ZrTiV₂O₈ (P1, no. 1)
functional: PBEsol+SOC
net spin moment: 0.17 Bohr magnetons per atom

CrFe₂Ir₉ (P3̄m1, no. 164)
functional: HSE06
net spin moment: 0.74 Bohr magnetons per atom

VTaO4 (F222)
functional: AM05
remark: not the ground state
net spin moment: 0.00 Bohr magnetons per atom

TaMnRh₂ (P4/mmm, no. 123)
functional: r2SCAN
remark: doubtful: it relaxed to a cell whose proportions differ from the given one's by over 8%
net spin moment: 0.98 Bohr magnetons per atom

MnF3 (Pm-3m)
functional: MS1
net spin moment: 1.00 Bohr magnetons per atom

Ni₅Ge (Cmmm, no. 65)
functional: r2SCAN
net spin moment: 0.34 Bohr magnetons per atom

MnPt₅ (P2/m, no. 10)
functional: HSEsol
net spin moment: 0.96 Bohr magnetons per atom

Li₃CoO₄ (Cmmm, no. 65), in the unit cell of Li₃IrO₄
functional: AM05+SOC
net spin moment: 0.25 Bohr magnetons per atom

WV₂S₂Se₄ (Cm, no. 8)
functional: r2SCAN
net spin moment: 0.19 Bohr magnetons per atom

NiZnF4 (I-4)
functional: PBEsol
net spin moment: 0.33 Bohr magnetons per atom

VCu₃ (Pm3̄m, no. 221)
functional: rVV10
net spin moment: 0.75 Bohr magnetons per atom

ZnCrP₂O₇ (P1, no. 1)
functional: PBEsol+SOC
net spin moment: 0.36 Bohr magnetons per atom

Mn₂CuGe (P4/mmm, no. 123)
functional: HSEsol
remark: doubtful: it relaxed to a cell whose proportions differ from the given one's by over 8%
net spin moment: 2.11 Bohr magnetons per atom

MnO (manganese(II) oxide) (Cmc2₁, no. 36)
functional: r2SCANh
remark: doubtful: it relaxed to a cell whose proportions differ from the given one's by over 8%
net spin moment: 0.00 Bohr magnetons per atom

Fe₃MgSn₂ (P6/mmm, no. 191)
functional: PBEsol+SOC
net spin moment: 0.88 Bohr magnetons per atom

MnCo₂Al₃ (P4/mmm, no. 123)
functional: AM05
net spin moment: 0.30 Bohr magnetons per atom

NbW₄TiC₆ (P6̄m2, no. 187)
functional: AM05
net spin moment: 0.04 Bohr magnetons per atom

InFeB₂O₆ (R3̄, no. 148), +2% [112̄0] uniaxial strain
functional: ωB97X
remark: not the ground state
net spin moment: 0.50 Bohr magnetons per atom

B2 NiMn (Pm-3m)
functional: r2SCAN+rVV10
net spin moment: 2.41 Bohr magnetons per atom

TiMn₂O₆ (P3̄1m, no. 162)
functional: mTASK
remark: not the ground state
net spin moment: 0.67 Bohr magnetons per atom

IrPt₂Ni (Pmmm, no. 47)
functional: r2SCAN
net spin moment: 0.38 Bohr magnetons per atom

LaCoSi (P4/nmm, no. 129)
functional: r2SCAN
net spin moment: 0.13 Bohr magnetons per atom

ZrTiVN₃ (P312, no. 149)
functional: r2SCAN
net spin moment: 0.32 Bohr magnetons per atom

MnNiIrSn (Pmmm)
functional: WC
net spin moment: 1.01 Bohr magnetons per atom